rock salt AgBr in Fm-3m, (001) face, thickness t = 5.8 Å by r²SCAN (remark: doubtful: it includes the strain energy of another functional's geometry) → surface energy σ 0.19 J/m^2
orthorhombic LiSiNO in Pca21, (100) face, thickness t = 5.2 Å by HSE06@PBE → valence band maximum below the vacuum level 6.78 eV